luzonite Ga₀.₇₅Al₀.₂₅As, Sn substitutional on Al (Sn_Al), an ordered alloy | r²SCAN | Bader charge of the Sn atom (defect charge +1) 0.86 e
rutile TiO2 in P42/mnm, F on O's site next to F on O's site, charge 0, spin 1, about C2 symmetry, nucleus: O with 3 Ti at 1.86 to 2.03 Å, 2.03 Å from the atom with the most spin, mean of 2 alike | DD-PBE0 on HSE06 geometries (remark: the sign means little, as η is near 1) | quadrupole coupling eQVzz/h of ¹⁷O -1.21 MHz
Ga vacancy near the pseudomorphic Al₀.₅Ga₀.₅N/GaN(0001) interface, 4.2 Å into the GaN from interface 2, the N face, (000-1), of GaN against Al0.5Ga0.5N, at a site bonded to 4 N, Fermi level at the VBM of GaN, against α-Ga | HISS (remark: one site in one model; a broken-symmetry spin state; a hybrid's energy for a metal is a doubtful reference; not checked against measurements) | formation energy (charge +1) 6.71 eV
second intermediate in the aqueous cleavage of the Si-O bond of Si(OH)3-OC2H5 (a cluster model of deposited SiO2) by water (helped by H3PO4), 3 further explicit waters, etchant at 1 mol/L, associative path; at this point: adduct | ωB97M-V/SMD//B3LYP-D4 | Si-O Wiberg bond order (bond to the leaving group) 0.30 | intrinsic atomic orbital charge on the central Si 1.89 e | intrinsic atomic orbital charge on the leaving O -0.57 e
HfSiO₄ in I4₁/amd, La–vacancy defect pair (La_Hf–V_O), charge -1, atom: Si with 3 O at 1.67 to 1.69 Å, 1.4 Å from the defect | r²SCAN ΔSCF (remark: such values missed their lab check; the frozen core may make Si's shifts 10 to 20% too large) | core-level Si 2p binding-energy shift (relative to the perfect crystal) -1.65 eV | initial-state part of the Si 2p shift (relative to the perfect crystal) -1.04 eV | final-state (screening) part of the Si 2p shift (relative to the perfect crystal) -0.61 eV
TiC in Fm-3m, interstitial He (Heᵢ), most stable site, He takes a site of C and pushes that atom out, He next to 6 Ti and 4 C, host C displaced off the lattice sites, He taken from He gas | r²SCAN (remark: not checked against measurements) | solution energy (without zero-point energy) 4.91 eV | solution energy (with zero-point energy) 4.99 eV
In dangling bond with two P and one O back bonds near the interface between HfO₂ and In-terminated InP(001), 0.9 Å into the InP from interface 2, the lower cation-terminated (001) face of InP against HfO2, total charge 0, reaction: In-H → bare In + H in a nearby bond | r²SCAN + transition-state theory with a kT/h prefactor (remark: one path at one site in one model; the bonds that change differ from those named; the products have a lower arrangement; not checked against measurements) | log10 of the zero-point-corrected reverse rate per second (at 125 °C) 4.0 | log10 of the zero-point-corrected reverse rate per second (at 400 °C) 7.9
β-Si₃N₄(0001) slab covered with 6.0 F/nm² and 6.0 NH/nm², etch step (*N)2SiF2 + CF4(g) → (*N)SiF3 + *N(CF3) (CF4 breaking the Si-N back bond; once the site has reacted with 1 HF; the site also has a dative bond to *NH2), 1.50 nm² cell | transition-state theory on rev-vdW-DF2//r²SCAN+rVV10 (remark: r2SCAN+rVV10 missed its lab check on barriers) | log10 of the rate of crossing the barrier in s⁻¹ (from the gas at 1 Torr, per free site, 25 °C) -47.9 | log10 of the rate of crossing the barrier in s⁻¹ (from the gas at 1 Torr, per free site, 250 °C) -26.8 | log10 of the rate of crossing the barrier in s⁻¹ (from the gas at 1 Torr, per free site, 600 °C) -15.3 | log10 of the rate constant of crossing the barrier in s⁻¹ (from the adsorbed state, 25 °C) -39.8 | log10 of the rate constant of crossing the barrier in s⁻¹ (from the adsorbed state, 250 °C) -18.0